Calculated properties

fcc Ag Σ33(225)/[1-10] symmetric tilt boundary
functional: RPBE
remark: not checked against measurements; a lower structure may exist; the work of separation may be too high; may not be converged; may depend on the cell's size
W_sep: 1.04 J/m²

YMg4Cu (Cmmm), r2SCAN structure, axes c < a < b
functional: HSE06 + Boltzmann transport with a constant relaxation time
remark: the same calculation in r2SCAN missed its lab check on Hall coefficients for a constant mean free path; a component's sign depends on the scattering that is assumed; so anisotropic that a polycrystal's value can lie far from the mean
normal Hall coefficient at 295 K (low field along a, negative for n-type conduction): -0.086 ×10⁻¹⁰ m³/C
initial slope dρ_H/dB of the ordinary Hall resistivity for B ∥ b at 295 K (negative if electron-like): 0.067 ×10⁻¹⁰ m³/C
ordinary Hall coefficient R0 in the low-field limit (T = 295 K, H ∥ c, negative for electrons): -2.99 ×10⁻¹⁰ m³/C
ordinary RH at 295 K (low-field limit, directional average, negative if electron-like): -1.00 ×10⁻¹⁰ m³/C

amorphous InGaZnO4 (cooled at 270 K/ps), Zn atom (bonded to 4 O; 3.87 Å from the defect) at an O vacancy holding one H (charge +1; as H on metal; the missing O was bonded to 2 In and 2 Ga; nearest metals Ga at 1.9 Å, In at 2.2 Å, Ga at 2.6 Å, In at 2.8 Å and In at 3.5 Å)
functional: DFT-r2SCAN
remark: not checked against measurements; a learned potential made the glass; without the cell's charged background, about 0.2 eV higher per unit of positive charge; with the core hole its sign may differ
initial-state zinc 1s core-electron binding energy minus its mean value in the film without defects: 0.51 eV
Zn 1s binding energy shift in the initial-state approximation, relative to the same atom without the defect: -0.08 eV

amorphous SiO2 with 4.1 OH per nm², reaction MoF6 → MoF5* + F* at a full inhibitor layer of ethanol (bound by EtOH + OH* → C2H5O* + H2O; 3.4 per nm²), less one molecule per cell,, 1.45 nm² cell, gas at 10 Pa
functional: transition-state theory on HSE06-D3(BJ)//r²SCAN+rVV10
remark: not checked against measurements; a product has no bond to the surface, and might desorb; one patch of a glass that a learned potential made; the product can fall back, so it assumes a further step that takes 1 s; the slab has a lower form; with estimated vibrations
log10 of the site-normalised net rate (s⁻¹) at 250 °C, parallel reactions not considered: -7.9
log10 of the site-normalised net rate (s⁻¹) at 400 °C, parallel reactions not considered: -7.7
log10 of the site-normalised net rate (s⁻¹) at 550 °C, parallel reactions not considered: -8.8